DFT results

DFT-PBEsol gives Ca_{Nb} in L12 NbRh3 (25% Ca-doped) an electronic DOS in a window of about ±0.4 eV centered on the Fermi energy of 0.828 states/eV per atom. BEEF-vdW predicts that Ag_{Cu} in Cu2SiTe4 in P-42m, tetragonal (1/8 substitution) has an electronic DOS in a window of about ±0.4 eV centered on the Fermi energy of 0.671 states/eV per atom. v2-sregTM predicts that Hf3N6TaZr2 in P3m1, trigonal has an electronic DOS in a window of about ±0.4 eV centered on the Fermi energy of 0.281 states/eV per atom. WC predicts that In_{Mg} in Fe3Mg2P in R-3m, rhombohedral (25% In-doped) (remark: not the ground state) has an electronic DOS in a window of about ±0.4 eV centered on the Fermi energy of 0.706 states/eV per atom, a near-E_F spin polarization of -39.97 %, a net magnetic moment of the simulation cell (spin only) of 9.1 μB and a max. atomic spin moment m_s of 1.617 μB. MS-PBEl predicts that neutral V_{Al} (next to 6 Ni) in AlAuHfNi in P-3m1, trigonal (32 atoms per supercell) has an electronic DOS in a window of about ±0.4 eV centered on the Fermi energy of 0.476 states/eV per atom. DFT-PBEsol predicts that neutral Cu_{Ti} in Cu4Ge2Ti3 in P31m, trigonal (27 atoms per supercell) has an electronic DOS in a window of about ±0.4 eV centered on the Fermi energy of 0.562 states/eV per atom. DFT-PBEsol gives Fe2NbPd9 in P4/mmm, tetragonal (remark: not the ground state) an electronic DOS in a window of about ±0.4 eV centered on the Fermi energy of 0.881 states/eV per atom, a near-E_F spin polarization of -44.34 % and a max. atomic spin moment m_s of 3.414 μB. rVV10 predicts that Pt3Se6TaTe2 in P3m1, trigonal has an electronic DOS in a window of about ±0.4 eV centered on the Fermi energy of 0.452 states/eV per atom. DFT-PBEsol predicts that neutral Ni_{As} (next to 3 Co and 6 Ni) in AsCoNi in P-62m, hexagonal (27 atoms per supercell) has an electronic DOS in a window of about ±0.4 eV centered on the Fermi energy of 0.988 states/eV per atom, a near-E_F spin polarization of -37.28 %, a net magnetic moment of the simulation cell (spin only) of 5.67 μB and a max. atomic spin moment m_s of 1.166 μB. r²SCAN+SOC predicts that Pb substituting for Ge (site 3 of 4) in GeSiC in P1 (1 in 8) has an electronic DOS in a window of about ±0.4 eV centered on the Fermi energy of 0.129 states/eV per atom. rev-vdW-DF2 gives Zr_{Nb} (3-fold site) in C3HfNb2W in R3m, rhombohedral (1/14 substitution) an electronic DOS in a window of about ±0.4 eV centered on the Fermi energy of 0.380 states/eV per atom. N12 predicts that Ca_{Sr} in GaGe4Pd3Sr2 in C222, orthorhombic (1/6 substitution) has an electronic DOS in a window of about ±0.4 eV centered on the Fermi energy of 0.424 states/eV per atom.